First-principles data

HISS gives Pt8In2P (Cmmm) a density of states within about 0.4 eV of the Fermi level of 0.351 states/eV per atom. mBEEF gives a neutral Te antisite on the Nb site in NbTe$_{5}$ (Cmcm, orthorhombic) (supercell size: 36 atoms) a density of states within about 0.4 eV of the Fermi level of 0.387 states/eV per atom. r²SCAN predicts that Cd replacing Ga in Sr$_{2}$Ni$_{9}$Ga (Cmmm, orthorhombic) (1 out of 4) has a density of states within about 0.4 eV of the Fermi level of 0.988 states/eV per atom, a spin polarisation near the Fermi level of -54.38 %, a net spin moment of the cell of 12.84 μB and a largest spin moment on one atom of 0.626 μB. PBEsol predicts that Al replacing Zn (next to 10 Zn) in MgHfZn$_{11}$ (P-1, triclinic) (1 out of 22) has a density of states within about 0.4 eV of the Fermi level of 0.231 states/eV per atom.